Simulation summary

When NbW<sub>2</sub>Mo (F-43m, #216) is calculated with HISS (remark: doubtful), the average DOS within approximately ±0.2 eV of the Fermi level is 0.284 states/eV per atom. We ran MACE-MPA-0 (machine-learned potential) on Mg3Mn2HgTe6 (P3m1) (remark: not the ground state) and found that its formation energy per atom is -0.53 eV/atom. We ran PET-OMat-S (machine-learned potential) on Cr<sub>2</sub>GaB (P6<sub>3</sub>/mmc, #194) and found that its elastic stiffness coefficient c<sub>44</sub> is 139.9 GPa, its ν (Hill average) is 0.224, its longitudinal wave velocity of the polycrystalline aggregate is 6.683 km s⁻¹, its speed of sound (shear waves, polycrystal) is 3.984 km s⁻¹ and its θ<sub>D</sub>^el is 580.6 K. We ran r2SCAN on Y3Cu2Al (P4/mmm) and found that its mean atomic volume is 21.7 A^3/atom. When Cd<sub>2</sub>GeTe<sub>4</sub> (I-4, #82) is calculated with optB88-vdW, the mean atomic volume is 34.5 A^3/atom. We ran HSE06 on Y2Ni2Cu (Immm) and found that its wavenumber of the lowest-lying optical phonon at the Brillouin zone centre (negative if imaginary) is 112.5 cm-1. When Ba<sub>2</sub>NiZn (R3m, #160) is calculated with HSE06, the theoretical E<sub>g</sub> is 0.00 eV. When VZn<sub>3</sub> (P6<sub>3</sub>/mmc, #194) is calculated with r2SCAN, the average DOS within approximately ±0.2 eV of the Fermi level is 0.347 states/eV per atom, the spin polarization near the Fermi level is -2.67 %, the maximum local spin moment is 1.267 μ_B and the total-energy difference E − E_Pm-3m is 57.96 meV per atom. When VRu (Cmmm, #65) is calculated with HISS, the wavenumber of the lowest-lying optical phonon at the Brillouin zone centre (negative if imaginary) is -86.43 cm-1. When KCdSbBrCl<sub>5</sub> (P1, #1) is calculated with PET-OMAD-S (machine-learned potential), the speed of sound (shear waves, polycrystal) is 1.277 km s⁻¹ and the θ<sub>D</sub>^el is 135.6 K. We ran PET-OMAD-S (machine-learned potential) on Ti<sub>4</sub>C<sub>2</sub>SnP (P-6m2, #187) and found that its arithmetic mean of the Voigt and Reuss shear moduli is 100.4 GPa, its Young's modulus (Voigt–Reuss–Hill average) is 247.3 GPa, its elastic stiffness coefficient c<sub>11</sub> is 262.9 GPa, its elastic stiffness coefficient c<sub>12</sub> is 96.63 GPa, its elastic stiffness coefficient c<sub>13</sub> is 93.79 GPa and its elastic stiffness coefficient c<sub>33</sub> is 290.7 GPa. We ran CHGNet 0.3.0 (machine-learned potential) on ScMnAsO (P4/nmm, #129) (+0.5% biaxial strain in the (001) plane) and found that its mean atomic volume is 15.8 A^3/atom. When LaPt<sub>3</sub>Cu<sub>2</sub> (P6/mmm, #191) (on the lattice of LaNi3Cu2) is calculated with SG4, the theoretical E<sub>g</sub> is 0.00 eV. We ran LAK on CsKHgO2 (I4mm) and found that its formation energy per atom is -1.13 eV/atom. We ran LDA on Mg2H2O3 (P-3m1) (-3% uniaxial strain along [11-20]) and found that its E(ε) − E(0) is 5.186 meV per atom and its tension-positive uniaxial stress is -6.833 GPa. When Mg<sub>2</sub>ScPd (F-43m, #216) is calculated with r2SCAN, the electron-phonon interaction constant lambda is 0.378 and the mean free path of electrons at 300 K is 4.904 nm. We ran rSCAN on Hf<sub>2</sub>N<sub>2</sub>Se (P-3m1, #164) and found that its theoretical E<sub>g</sub> is 0.91 eV. When Na<sub>3</sub>HF<sub>2</sub> (P-3m1, #164) is calculated with SOGGA11 (remark: without LO-TO splitting), the highest-frequency Γ mode without LO–TO splitting is 823 cm-1. When Mg<sub>2</sub>Au<sub>3</sub>Sb (P-3m1, #164) is calculated with PET-MAD-S 1.6 (machine-learned potential), the arithmetic mean of the Voigt and Reuss shear moduli is 11.52 GPa, the Young's modulus (Voigt–Reuss–Hill average) is 32.86 GPa, the elastic stiffness coefficient c<sub>11</sub> is 118.9 GPa, the elastic stiffness coefficient c<sub>12</sub> is 64.47 GPa, the elastic stiffness coefficient c<sub>13</sub> is 62.95 GPa and the elastic stiffness coefficient c<sub>33</sub> is 73.96 GPa. When HfAgCuIn (F-43m, #216) is calculated with LDA, the average DOS within approximately ±0.2 eV of the Fermi level is 0.334 states/eV per atom and the mean Fermi velocity ⟨v<sub>F</sub>⟩ is 7.156 10⁵ m/s. When KScTe<sub>2</sub> (R-3m, #166) is calculated with WC+SOC, the theoretical E<sub>g</sub> (direct) is 0.922 eV. When ZrMo<sub>3</sub>B<sub>4</sub> (Pmm2, #25) is calculated with HSE06, the average DOS within approximately ±0.2 eV of the Fermi level is 0.288 states/eV per atom. When PbZn<sub>4</sub>SeTe<sub>4</sub> (R3m, #160) is calculated with LDA, the mean atomic volume is 28.3 A^3/atom. We ran PBEsol on ordered KAuSe<sub>0.5</sub>S<sub>1.5</sub> (Amm2, #38) and found that its ⟨ε<sub>∞</sub>⟩ is 7.026 and its mean long-wavelength refractive index is 2.651. When In<sub>3</sub>BN<sub>4</sub> (P-43m, #215) is calculated with MACE-MPA-0 (machine-learned potential), the wavenumber of the lowest-lying optical phonon at the Brillouin zone centre (negative if imaginary) is 113.8 cm-1. When ZrTa<sub>2</sub>W<sub>3</sub> (P2/m, #10) is calculated with r²SCAN+SOC, the mean atomic volume is 17.3 A^3/atom. When Ag<sub>3</sub>Ga (Pm-3m, #221) (-1.6% biaxial strain in the (111) plane) is calculated with r2SCAN, the average DOS within approximately ±0.2 eV of the Fermi level is 0.297 states/eV per atom, the mean Fermi velocity ⟨v<sub>F</sub>⟩ is 11.98 10⁵ m/s, the E(ε) − E(0) is 4.570 meV per atom and the mean in-plane stress σ<sub>∥</sub> (positive = tensile) is -2.685 GPa. When YLaPdCu (F-43m, #216) is calculated with HSE06 (remark: without LO-TO splitting), the highest-frequency Γ mode without LO–TO splitting is 134 cm-1. When CsKPdH<sub>2</sub> (I4mm, #107) is calculated with PET-OMAD-S (machine-learned potential), the arithmetic mean of the Voigt and Reuss shear moduli is 3.92 GPa, the Young's modulus (Voigt–Reuss–Hill average) is 10.38 GPa, the elastic stiffness coefficient c<sub>11</sub> is 22.33 GPa, the elastic stiffness coefficient c<sub>12</sub> is 13.96 GPa, the elastic stiffness coefficient c<sub>13</sub> is 8.26 GPa and the elastic stiffness coefficient c<sub>33</sub> is 7.25 GPa. When Rb2NaRhF6 (Fm-3m) is calculated with PBEsol, the density is 4.496 g/cm^3, the avg. NN distance r<sub>NN</sub> is 2.212 Å, the unit-cell edge length a is 8.467 Å and the avg. NN distance at the Rb site (12 neighbors) is 2.997 Å. In experiments on Rb2NaRhF6 (Fm-3m), the density is 4.42 g/cm³ (elpasolite, powder) and a = 8.492 Å (elpasolite, powder). When RbVI<sub>6</sub> (C2/m, #12) is calculated with PET-OMat-S (machine-learned potential), the wavenumber of the lowest-lying optical phonon at the Brillouin zone centre (negative if imaginary) is -26.64 cm-1. When Be<sub>3</sub>CdSe<sub>2</sub>Te<sub>2</sub> (R3m, #160) is calculated with r2SCAN, the electron band mass is 0.22 m_e.